According to r2SCAN, FeSc5Zn4(1 1 0) surface (space group P4/mmm, no. 123) (film thickness 6.8 Å) (remark: doubtful) has a work function of 3.93 eV.
At the SCAN0 level, a neutral thorium self-interstitial in CaRb2Se4Th (space group P2/m, no. 10) (32-site supercell) (remark: doubtful: the moment doesn't fit the electron count, so bands are partly filled on this k-mesh) shows a calculated widest gap near the Fermi level of 2.338 eV, a calculated gap between filled and empty levels of 0.000 eV, a net spin moment of the cell of 1 μB and a largest spin moment on one atom of 0.189 μB.
At the r2SCAN-L level, a tantalum-on-hafnium substitution in AuHfNb (space group P4/nmm, no. 129) (substitution level 1/8) shows a density of states within about 0.4 eV of the Fermi level of 0.781 states/eV per atom.
According to PBEsol, LaPdRuSi2(1 0 0) surface (space group I-4m2, no. 119) (film thickness 6.2 Å) has a surface energy of 1.81 J/m².
According to HISS+SOC, LaPSc(1 0 0) surface (space group I4/mmm, no. 139) (film thickness 6.3 Å) has a density of states within about 0.2 eV of the Fermi level of 0.618 states/eV per atom.
According to MGGAC, a neutral carbon monovacancy in CHfRuW (space group P-6m2, no. 187) (32-site supercell) has a density of states within about 0.4 eV of the Fermi level of 0.575 states/eV per atom.
According to r2SCAN+SOC, PtBiS (space group P213) has a calculated band gap of 0.00 eV.
At the optB86b-vdW level, Al16Pt7Ti6 (space group Fm-3m, no. 225) shows a density of states within about 0.4 eV of the Fermi level of 0.340 states/eV per atom.